Calculated properties

HSE run on indium gallium aluminum arsenide In4GaAl2As7 (R3m), neutral Al_{In} defect (site 4 of 4), 42-atom cell, from the pure elements (remark: doubtful: it includes the strain energy of another functional's geometry) finished: formation energy = -0.62 eV
PBEsol+D3(BJ) run on In3Al3As2Sb4 (Cm), neutral Al vacancy (next to 1 As and 3 Sb), 36-atom cell, from the pure elements (remark: doubtful: it includes the strain energy of another functional's geometry) finished: formation energy = 1.60 eV
r²SCAN run on titanium niobium nitride Ti4Nb3N7 (C2/m) finished: density of states within about 0.4 eV of the Fermi level = 0.379 states/eV per atom
r2SCAN+D3(BJ)-ATM run on hafnium titanium vanadium oxide Hf2TiVO8 (Pmmm), neutral Va_{O} defect (next to 2 Hf and 1 V), 36-atom cell finished: net spin moment of the cell = 5 μB, largest spin moment on one atom = 1.413 μB
HSE run on Zn4Mg3S2Se5 (R3m), As_{S} defect (next to 4 Zn), 1 in 6 finished: theoretical widest gap near the Fermi level = 1.387 eV, theoretical gap between filled and empty levels = 0.787 eV, net spin moment of the cell = 1 μB, largest spin moment on one atom = 0.352 μB
HSE run on Cd3Mg2SeTe4 (R3m), (11-20) surface, 9.0 Å film finished: surface energy = 0.27 J/m²
HSE12s run on Pb2SnS3 (Immm), (001) surface, 6.2 Å film finished: theoretical band gap = 0.00 eV
PBEsol+DMFT run on scandium cobalt carbide ScCoC2 (P4/nmm) finished: theoretical band gap = 0.00 eV
HSE run on Ga3InAs2Sb2 (Cmm2) finished: theoretical widest gap near the Fermi level = 0.312 eV, theoretical gap between filled and empty levels = 0.312 eV
r2SCAN+SOC run on BaRuIrGe2 (I-4m2), (100) surface, 4.3 Å film finished: work function = 4.05 eV
PET-OMAD-S (machine-learned potential) run on ordered YTe0.5Se0.5 (R3m), P_{Se} defect, 1 in 7 finished: substitution energy = 0.09 eV
r²SCAN run on ZrV2O7 (Pa-3), Ta substituting for V, 1 in 8 finished: lattice constant a = 8.948 Å, mean distance from the doped site to its 4 nearest neighbours = 1.835 Å, change in volume per atom = 1.159 %
DD-RSH-CAM run on CdMgSeTe (Cc), neutral Vac_{Cd} defect, 32-atom cell finished: theoretical widest gap near the Fermi level = 2.474 eV, theoretical gap between filled and empty levels = 2.474 eV
LDA run on copper vanadium sulfide Cu2VS4 (P-42m), sheet, 1 layer finished: cleavage energy = 0.30 J/m²
HSE run on CdCrO6I (P312) (remark: not the ground state) finished: largest spin moment on one atom = 2.578 μB
GGA-PBEsol run on tin cadmium sulfide Sn2CdS3 (I4/mmm) finished: volume = 22.6 Å³ per atom
r²SCAN run on molybdenum cobalt gallium selenide Mo4CoGaSe8 (F-43m) finished: volume = 20.3 Å³ per atom
optB88-vdW run on Hf2CN4 (P-3m1), (11-20) surface, 5.3 Å film finished: electron affinity = 3.53 eV
HSE run on Bi4Ir4TeS3 (R3) finished: volume = 20.4 Å³ per atom
HISS run on Sr-Ag-Cu compound SrAgCu (I-4m2), (100) surface, 6.4 Å film finished: theoretical band gap = 0.00 eV
EAM (force field) run on Fe-Co compound Fe3Co4 (I4/mmm) finished: shear modulus (Hill average) = 66.54 GPa, Young's modulus (Hill average) = 178.8 GPa, elastic constant C11 = 220.8 GPa, elastic constant C12 = 175.1 GPa, elastic constant C13 = 175.3 GPa, elastic constant C33 = 222.1 GPa
DD-RSH-CAM run on La3O4At (P4/mmm), Lu substituting for La (4-fold site), 1 in 12 finished: theoretical widest gap near the Fermi level = 4.242 eV, theoretical gap between filled and empty levels = 4.242 eV
mBEEF run on In5AlAs3Sb3 (Amm2), neutral Al-on-Sb antisite (6-fold site), 24-atom cell, from the pure elements (remark: doubtful: it includes the strain energy of another functional's geometry) finished: formation energy = 0.71 eV
BLYP run on Ni-Cu-In compound Ni2CuIn (I-4m2), (100) surface, 9.3 Å film finished: density of states within about 0.2 eV of the Fermi level = 0.714 states/eV per atom
HSE run on GaB2As2Sb (Cm) finished: density of states within about 0.4 eV of the Fermi level = 0.043 states/eV per atom
PET-OMat-S (machine-learned potential) run on Mg-Ag-Zn compound Mg3Ag3Zn2 (Immm) finished: volume = 17.7 Å³ per atom
AM05 run on Ba-Pd-Zn compound Ba4PdZn3 (Pmm2), In_{Zn} defect (site 3 of 3), 1 in 12 (remark: doubtful: it includes the strain energy of another functional's geometry) finished: substitution energy = -0.83 eV
GGA-PBEsol run on francium scandium silver chloride Fr2ScAgCl6 (Fm-3m), (110) surface, 11.0 Å film finished: electron affinity = 3.49 eV
r²SCAN run on Ag-Cu compound Ag4Cu, (001) film, about 11 Å thick ({103} on the underlying tetragonal axes), with Au for the outermost Ag finished: density of states within about 0.2 eV of the Fermi level = 0.272 states/eV per atom
HSE run on sodium lithium neptunium oxide Na2Li2NpO5 (Cm), (010) surface, 6.7 Å film finished: magnetic moment = 0.10 μB per atom
HSE run on Co-Cu-Al compound CoCu4Al5 (C2/m), (100) surface, 15.0 Å film finished: density of states within about 0.2 eV of the Fermi level = 0.300 states/eV per atom
r²SCAN run on AuV4AsN2 (P-6m2), (11-20) surface, 6.0 Å film finished: density of states within about 0.2 eV of the Fermi level = 0.707 states/eV per atom